Calculated properties

DD-RSH-CAM gives C on the O site in α-magnesium sulphate (8f site at (0, 0.25, 0.06)) a (-1/-2) thermodynamic transition level above the valence band edge of 7.12 eV and a (-1/-2) thermodynamic transition level below the conduction band edge of 3.58 eV.